Computed values

the dissociation of SiH2OCH(CH2N(CH3)2)(CH3)* into dmap* and SiH2* on Ni/Si-terminated NiSi(111) (dmap: 1-dimethylamino-2-propoxide) was studied in optB88-vdW//rev-vdW-DF2 (remark: not checked against measurements), where its reaction energy with each species adsorbed separately equals -0.52 eV.
The reaction [C2H3O2]* + HfCl4 → Cl* + [C2H3O2]HfCl3* at a full inhibitor layer of acetic acid (bound by AcOH → C2H3O2* + ½ H2; 6.8 per nm²) on bare Co(0001) (1.47 nm² cell) was studied in optB88-vdW//r2SCAN+rVV10 (remark: not checked against measurements), where its ΔE, separated reactants → adsorbed products equals -1.30 eV.
the decomposition of surface-bound CH3CO to surface-bound CH2CO and hydrogen adatom on Ru(0001) was studied in r2SCAN+rVV10//rev-vdW-DF2 (remark: not checked against measurements), where its reaction energy with each species adsorbed separately equals -0.32 eV.
Within r2SCAN+rVV10//rev-vdW-DF2, the elementary step CCHC(O)CCHC* + * → CCHC(C)O* + CHC* on Mo(110) (remark: not checked against measurements) is found to have a reaction energy with each species adsorbed separately of -0.68 eV.
Within r2SCAN+rVV10//rev-vdW-DF2, the decomposition of surface-bound CH2NH to surface-bound CHNH and hydrogen adatom on Cu(111) (remark: not checked against measurements) is found to have a reaction energy with each species adsorbed separately of 0.23 eV.
Al(CH3)3* + RhCl3* → Al(CH3)3Cl* + RhCl2* on Rh(111) was studied in r2SCAN+rVV10//rev-vdW-DF2 (remark: this method puts whole depositions too far uphill; a pose with a barely broken bond is lower; the slab's lower magnetic state isn't used), where its reaction energy with each species adsorbed separately equals 1.14 eV.
The etch step HBr(g) → Br (on 1 Al) + H (on 1 O) (HBr splitting its H-Br bond, starting over Al and O) on bare α-Al2O3(1-102) slab (simulation box with 1.22 nm² in-plane area) was studied in HSE06-D3(BJ)//r2SCAN+rVV10 (remark: not checked against measurements), where its ΔE (separated reactants → product) equals -2.14 eV.
The reaction N-H* + MoF6 → N-MoF5* + HF on amorphous Si2N2O functionalized with NH2 at 1.7/nm², OH at 3.4/nm² and NH at 3.4/nm² (1.18 nm² of surface per supercell) was studied in HSE06-D3(BJ)//r2SCAN+rVV10 (remark: not checked against measurements; its edge-sharing tetrahedra may be unusually reactive; one patch of a glass that a learned potential made; other bonds change too; the adsorbed by-product has given its proton to another atom; the slab has a lower form), where its ΔE, separated reactants → adsorbed products equals -1.24 eV and its product desorption energy equals 1.06 eV.
the decomposition of surface-bound CCHCH2CCCH2CHC to surface-bound CCHCH2CCCHCHC and hydrogen adatom on Ir(211) was studied in optB88-vdW//rev-vdW-DF2 (remark: not checked against measurements), where its reaction energy with each species adsorbed separately equals -0.62 eV.
Within HSE06-D3(BJ)//r2SCAN+rVV10, the etch step (*Si)SiCl3 + HCl(g) → *SiH + SiCl4(g) (HCl breaking the last Si-Si back bond; once the site has reacted with 2 HCl) on Si(111) capped by a monolayer of H, one on each topmost Si (periodic surface cell, 1.15 nm² in area) (remark: not checked against measurements; other bonds change too; the product probably lies well above its usual form) is found to have a ΔEr from isolated reactants to desorbed products of -0.25 eV.
Within ωB97M-V//r2SCAN+rVV10, the reaction OctSH → C8H17S* + H* (by S-H scission, opening one of the surface's Si-N bonds; OctSH = 1-octanethiol) on a-Si3N4 with an areal density of 4.3 per nm² for NH2 and 4.3 per nm² for NH (2.33 nm² of surface per supercell) (remark: not checked against measurements; its edge-sharing tetrahedra may be unusually reactive; one patch of a glass that a learned potential made; the slab has a lower form) is found to have a ΔE, separated reactants → adsorbed products of -0.67 eV.
Within optB88-vdW//rev-vdW-DF2, the reaction MoO2Br2* + H* → MoO2Br* + HBr* on Si-terminated tetragonal MoSi2(112) (remark: this method puts whole depositions too far uphill; the surface itself rearranges) is found to have a reaction energy with each species adsorbed separately of 0.82 eV.
The reaction AsH3 → AsH2* + H* (opening one of the surface's Si-O bonds) on amorphous SiO2 dried to 1.4 free OH per nm², with strained Si atoms exposed (1.45 nm² of surface per supercell) was studied in rev-vdW-DF2//r2SCAN+rVV10 (remark: not checked against measurements; one patch of a glass that a learned potential made; the slab has a lower form), where its ΔE, separated reactants → adsorbed products equals -0.55 eV.
Within optB88-vdW//rev-vdW-DF2, the reaction SiH4* + I* → SiH3* + HI* on Si-terminated Mo3Si(110) (remark: not checked against measurements) is found to have a reaction energy with each species adsorbed separately of 1.19 eV.
Ta(C2H4)(CH3)3Cl* → Ta(CH3)3Cl* + C2H4* on Al-terminated Al3Ta(110) was studied in optB88-vdW//rev-vdW-DF2 (remark: this method puts whole depositions too far uphill), where its reaction energy with each species adsorbed separately equals -0.60 eV.
Within r2SCAN+rVV10//rev-vdW-DF2, CHNH* → CH* + NH* on Si-terminated IrSi(011) (b < a < c) (remark: not checked against measurements) is found to have a reaction energy with each species adsorbed separately of 1.46 eV.